the Fe-Zn-Al compound FeZn2Al6 [P-62m, hexagonal] was studied in PBEsol+DMFT, where its maximum dynamically screened moment of a d shell in the paramagnetic state equals 0.179 μ_B, its maximum short-time (τ = 0) d-shell moment equals 1.612 μ_B and its effective mass enhancement equals 1.096.
the Ru-Al compound Ru3Al4 [R-3m, rhombohedral] was studied in PBEsol+DMFT, where its maximum dynamically screened moment of a d shell in the paramagnetic state equals 0.076 μ_B, its maximum short-time (τ = 0) d-shell moment equals 1.385 μ_B and its effective mass enhancement equals 1.143.
the Sc-Mn-Ir compound Sc2MnIr3 [P-3m1, trigonal] was studied in PBEsol+DMFT, where its maximum dynamically screened moment of a d shell in the paramagnetic state equals 3.932 μ_B and its maximum short-time (τ = 0) d-shell moment equals 4.041 μ_B.
IrCoPbO6 (iridium cobalt lead oxide) [P312, trigonal] was studied in PBEsol+DMFT, where its maximum dynamically screened moment of a d shell in the paramagnetic state equals 0.070 μ_B, its maximum short-time (τ = 0) d-shell moment equals 1.221 μ_B and its effective mass enhancement equals 1.033.
BaRhSO6 [P312, trigonal] (+1.5% [0001]/[11-20] shear strain) was studied in PBEsol+DMFT, where its maximum dynamically screened moment of a d shell in the paramagnetic state equals 0.772 μ_B and its maximum short-time (τ = 0) d-shell moment equals 1.399 μ_B.
Within PBEsol+DMFT, Ba2CoAuN2 (barium cobalt gold nitride) [Pmmm, orthorhombic] (lattice fixed to that of Ba2CoCuN2) is found to have a maximum dynamically screened moment of a d shell in the paramagnetic state of 1.681 μ_B and a maximum short-time (τ = 0) d-shell moment of 1.992 μ_B.
BiNiO3 [R3c] (+2% uniaxial strain along [0001], other dimensions held) was studied in PBEsol+DMFT, where its maximum dynamically screened moment of a d shell in the paramagnetic state equals 0.641 μ_B, its maximum short-time (τ = 0) d-shell moment equals 1.390 μ_B and its effective mass enhancement equals 2.722.
AuNiS2 (gold nickel sulfide) [C2/c, monoclinic] was studied in PBEsol+DMFT, where its maximum dynamically screened moment of a d shell in the paramagnetic state equals 0.328 μ_B, its maximum short-time (τ = 0) d-shell moment equals 1.140 μ_B and its effective mass enhancement equals 1.565.
Within PBEsol+DMFT, the Cr-Pt-Ni compound CrPt4Ni3 [I4/mmm, tetragonal] (-3.6% strain along the [001] axis, no transverse cell relaxation) is found to have a maximum dynamically screened moment of a d shell in the paramagnetic state of 2.403 μ_B and a maximum short-time (τ = 0) d-shell moment of 2.951 μ_B.
FeIn2S4 (iron indium sulfide) [I-4, tetragonal] was studied in PBEsol+DMFT, where its maximum dynamically screened moment of a d shell in the paramagnetic state equals 3.706 μ_B and its maximum short-time (τ = 0) d-shell moment equals 3.756 μ_B.
Within PBEsol+DMFT, Heusler TaCo2Al ((001) biaxial strain, ε = -1%) is found to have a maximum dynamically screened moment of a d shell in the paramagnetic state of 0.465 μ_B, a maximum short-time (τ = 0) d-shell moment of 1.447 μ_B and an effective mass enhancement of 1.830.
Fe2Co2Pd5Au3 [Cm] was studied in PBEsol+DMFT, where its maximum dynamically screened moment of a d shell in the paramagnetic state equals 2.868 μ_B and its maximum short-time (τ = 0) d-shell moment equals 2.982 μ_B.